1. SrCa3Zr4O12 (space group R3): r²SCAN, an upper bound stabilisation energy of the polar phase relative to the non-polar reference 13.8 meV per atom, polarisation reversal barrier 13.8 meV per atom
2. SrCa3Hf4O12 (space group Pm): r²SCAN, an upper bound stabilisation energy of the polar phase relative to the non-polar reference 51.7 meV per atom, polarisation reversal barrier 51.7 meV per atom